Computed values

Ti4Ni3Pt2 [C2/m] | r2SCAN meta-GGA | field gradient Vzz (Pt) -8.26 ×10²¹ V/m² | field gradient's asymmetry (Pt) 0.05
Fe4Rh2Pd2Pt intermetallic [C2/m] | r2SCAN meta-GGA | field gradient Vzz (Pt) 4.69 ×10²¹ V/m² | field gradient's asymmetry (Pt) 0.78
Ba2AuZn4Ga3 intermetallic [P-4m2] | r2SCAN meta-GGA | field gradient Vzz (Au) 27.3 ×10²¹ V/m² | field gradient's asymmetry (Au) 0.00
Mg3Pt2Cu intermetallic [Cmmm] | r2SCAN meta-GGA | field gradient Vzz (Pt) 4.61 ×10²¹ V/m² | field gradient's asymmetry (Pt) 0.32
Sr2CaLaPt [P4/mmm] | r2SCAN meta-GGA | field gradient Vzz (La) -8.33 ×10²¹ V/m² | quadrupole coupling size (La) 41.5 MHz | highest NQR line (La) 8.89 MHz
Sc2IrPtGa4 intermetallic [Amm2] | r2SCAN meta-GGA | field gradient Vzz (Ir) 11.6 ×10²¹ V/m² | field gradient's asymmetry (Ir) 0.05 | quadrupole coupling size (Ir) 229 MHz | highest NQR line (Ir) 115 MHz | field gradient Vzz (Pt) 16.0 ×10²¹ V/m² | field gradient's asymmetry (Pt) 0.17
PtHg [P4/mmm] | r2SCAN meta-GGA | field gradient Vzz (Pt) 11.8 ×10²¹ V/m² | field gradient's asymmetry (Pt) 0.00 | field gradient Vzz (Hg) -12.3 ×10²¹ V/m² | field gradient's asymmetry (Hg) 0.00 | quadrupole coupling size (Hg) 115 MHz | highest NQR line (Hg) 57.5 MHz
tantalum iridium silicide (Ta2IrSi2) [C2/m] | r2SCAN meta-GGA | field gradient Vzz (Ir) 12.7 ×10²¹ V/m² | field gradient's asymmetry (Ir) 0.95 | quadrupole coupling size (Ir) 251 MHz | highest NQR line (Ir) 143 MHz
strontium platinum silicide (SrPt4Si4) [I4/m] | r2SCAN meta-GGA | field gradient Vzz (Pt) 29.7 ×10²¹ V/m² | field gradient's asymmetry (Pt) 0.26
thorium osmium germanide (ThOs2Ge2) [I4/mmm] | r2SCAN meta-GGA | field gradient Vzz (Os) 5.55 ×10²¹ V/m² | field gradient's asymmetry (Os) 0.00
Mg2Ni2AuZn5 intermetallic [P4/mbm] | r2SCAN meta-GGA | field gradient Vzz (Au) -3.40 ×10²¹ V/m² | field gradient's asymmetry (Au) 0.00 | quadrupole coupling size (Au) 44.9 MHz | highest NQR line (Au) 22.5 MHz
Mg2RhHg2 [I4/mmm] | r2SCAN meta-GGA | field gradient Vzz (Hg) -4.21 ×10²¹ V/m² | field gradient's asymmetry (Hg) 0.00 | quadrupole coupling size (Hg) 39.4 MHz | highest NQR line (Hg) 19.7 MHz
Hf2VPt intermetallic [P4/mmm] | r2SCAN meta-GGA | field gradient Vzz (Pt) -31.2 ×10²¹ V/m² | field gradient's asymmetry (Pt) 0.00
Y3Sc3IrTe2 [P-62m] | r2SCAN meta-GGA | field gradient Vzz (Ir) 17.2 ×10²¹ V/m² | field gradient's asymmetry (Ir) 0.00 | quadrupole coupling size (Ir) 340 MHz | highest NQR line (Ir) 170 MHz
Sr2Ca5Ni2 intermetallic [Cmce] | r2SCAN meta-GGA | field gradient Vzz (Sr) -2.05 ×10²¹ V/m² | field gradient's asymmetry (Sr) 0.20 | quadrupole coupling size (Sr) 15.1 MHz | highest NQR line (Sr) 2.51 MHz | field gradient Vzz (Ni) -0.70 ×10²¹ V/m² | field gradient's asymmetry (Ni) 0.30
Pt2Zn intermetallic [I4/mmm] | r2SCAN meta-GGA | field gradient Vzz (Pt) 6.57 ×10²¹ V/m² | field gradient's asymmetry (Pt) 0.00
HgIn2HfBr6 [P1] | r2SCAN+rVV10 | field gradient Vzz (Hg) -4.51 ×10²¹ V/m² | field gradient's asymmetry (Hg) 0.49 | quadrupole coupling size (Hg) 42.2 MHz | highest NQR line (Hg) 21.9 MHz | field gradient Vzz (Hf) 3.83 ×10²¹ V/m² | field gradient's asymmetry (Hf) 0.62
LaPtZnGa2 intermetallic [Imm2] | r2SCAN meta-GGA | field gradient Vzz (Pt) 9.37 ×10²¹ V/m² | field gradient's asymmetry (Pt) 0.22
Sr3Au2Ga4 intermetallic [C2/m] | r2SCAN meta-GGA | field gradient Vzz (Au) 38.2 ×10²¹ V/m² | field gradient's asymmetry (Au) 0.35 | quadrupole coupling size (Au) 505 MHz | highest NQR line (Au) 257 MHz
NiPdAu intermetallic [P4/nmm] | r2SCAN meta-GGA | field gradient Vzz (Au) 2.63 ×10²¹ V/m² | field gradient's asymmetry (Au) 0.00 | quadrupole coupling size (Au) 34.8 MHz | highest NQR line (Au) 17.4 MHz
LaAu2Al intermetallic [Pnma] | r2SCAN meta-GGA | field gradient Vzz (Au) -19.7 ×10²¹ V/m² | field gradient's asymmetry (Au) 0.72
HfNiIr [Cmcm] | r2SCAN meta-GGA | field gradient Vzz (Ir) -19.4 ×10²¹ V/m² | field gradient's asymmetry (Ir) 0.33 | quadrupole coupling size (Ir) 383 MHz | highest NQR line (Ir) 195 MHz
Zr4PtCu3 intermetallic [Pmm2] | r2SCAN meta-GGA | field gradient Vzz (Pt) 31.1 ×10²¹ V/m² | field gradient's asymmetry (Pt) 0.33
Nb3Rh2Pt intermetallic [P4/mmm] | r2SCAN meta-GGA | field gradient Vzz (Pt) -8.51 ×10²¹ V/m² | field gradient's asymmetry (Pt) 0.00
Y3Ir2AuIn3 intermetallic [P-62m] | r2SCAN meta-GGA | field gradient Vzz (Au) 12.4 ×10²¹ V/m² | field gradient's asymmetry (Au) 0.00 | quadrupole coupling size (Au) 164 MHz | highest NQR line (Au) 81.8 MHz
Y3Mg3CuAuZn [P-6] | r2SCAN meta-GGA | field gradient Vzz (Au) 18.9 ×10²¹ V/m² | field gradient's asymmetry (Au) 0.00
Ba3AuIn2 intermetallic [C2/c] | r2SCAN meta-GGA | field gradient Vzz (Au) -38.6 ×10²¹ V/m² | field gradient's asymmetry (Au) 0.22 | quadrupole coupling size (Au) 510 MHz | highest NQR line (Au) 257 MHz
BaRhZn intermetallic [P4/nmm] | r2SCAN meta-GGA | field gradient Vzz (Ba) -1.24 ×10²¹ V/m² | quadrupole coupling size (Ba) 7.07 MHz | highest NQR line (Ba) 3.53 MHz | field gradient Vzz (Rh) 7.50 ×10²¹ V/m²
Ag2AuSbTe4 [P2/m] | r2SCAN+rVV10 | field gradient Vzz (Au) -24.1 ×10²¹ V/m² | field gradient's asymmetry (Au) 0.05 | quadrupole coupling size (Au) 319 MHz | highest NQR line (Au) 160 MHz
iridium tin boride (Ir6Sn5B2) [P-62m] | r2SCAN meta-GGA | field gradient Vzz (Ir) -13.3 ×10²¹ V/m² | field gradient's asymmetry (Ir) 0.93 | quadrupole coupling size (Ir) 262 MHz | highest NQR line (Ir) 149 MHz
NbRh2Au intermetallic [Pmmn] | r2SCAN meta-GGA | field gradient Vzz (Au) 6.15 ×10²¹ V/m² | field gradient's asymmetry (Au) 0.67 | quadrupole coupling size (Au) 81.3 MHz | highest NQR line (Au) 43.6 MHz
NbRh2Pt [P4/mmm] | r2SCAN meta-GGA | field gradient Vzz (Pt) -4.89 ×10²¹ V/m² | field gradient's asymmetry (Pt) 0.00